Simulation summary

Calculations on a surface Hf atom (bonded to 6 O, and to S of the adsorbate; 1.6 Å below the adsorbate-free surface's top heavy atom) beside reacted COS (turned into CHO2S (with OH from the slab, on Hf)) on hydroxyl-covered monoclinic HfO2(-111) with OH densities of 2.3 nm⁻² (terminal) and 2.3 nm⁻² (bridging) (θ = 0.76 nm⁻²) with HSE06 ΔSCF on r2SCAN+rVV10 geometries (remark: its lab check passed, but had no case like this; other products may be lower; less sure for a transition metal in a compound) yield a Hf 4f7/2 relative binding energy (substrate line set to zero) of 0.19 eV.